1. amorphous oxide with a metal composition of In:Ga:Zn = 4:1:1, O atom (bonded to 1 In, 1 Ga and 1 Zn; 3.92 Å from the defect) at interstitial H (charge +1; as a hydroxyl; nearest metals Zn at 2.4 Å, Zn at 2.5 Å, In at 2.6 Å, Ga at 2.6 Å and Ga at 2.8 Å): LAK on r2SCAN geometries (remark: such values missed their lab check; a learned potential made the glass) nuclear quadrupole coupling constant C_Q of ¹⁷O 4.85 MHz
2. amorphous In2O3, O atom (bonded to 4 In; 2.94 Å from the defect) at interstitial H (charge -1; as a hydroxyl; nearest metals In at 2.6 Å, In at 2.7 Å, In at 2.9 Å, In at 3.2 Å and In at 3.2 Å): DFT (r2SCAN) (remark: such values missed their lab check; a learned potential made the glass; metals trap two of the electrons, and in HSE06 such forms are almost never as stable as charge +1; includes a lasting rearrangement of the glass) nuclear quadrupole coupling constant C_Q of ¹⁷O 2.57 MHz, electric-field-gradient (EFG) asymmetry η 0.42
3. amorphous gallium zinc oxide with an atomic Ga:Zn ratio of 5:1, O atom (bonded to 3 Ga; to 3 Ga and 1 Zn without the defect; 2.87 Å from the defect) at an O vacancy holding two H (charge 0; as two H on metals; the missing O was bonded to 3 Ga; nearest metals Ga at 1.7 Å, Ga at 1.9 Å, Ga at 2.1 Å, Zn at 2.9 Å and Ga at 3.0 Å): DFT (r2SCAN) (remark: such values missed their lab check; a learned potential made the glass) nuclear quadrupole coupling constant C_Q of ¹⁷O 4.78 MHz, electric-field-gradient (EFG) asymmetry η 0.35
4. amorphous In-Ga-Zn oxide (In:Ga:Zn = 3:2:1), O atom (bonded to 2 In and 1 Zn; to 2 In and 2 Zn without the defect; 2.53 Å from the defect) at an O vacancy holding one H (charge +1; as H on metal; the missing O was bonded to 1 In, 1 Ga and 2 Zn; nearest metals Ga at 1.9 Å, Zn at 2.3 Å, In at 2.5 Å, Zn at 2.6 Å and Ga at 3.2 Å): HSE06 on r2SCAN geometries (remark: such values missed their lab check; a learned potential made the glass; includes a lasting rearrangement of the glass) nuclear quadrupole coupling constant C_Q of ¹⁷O 5.32 MHz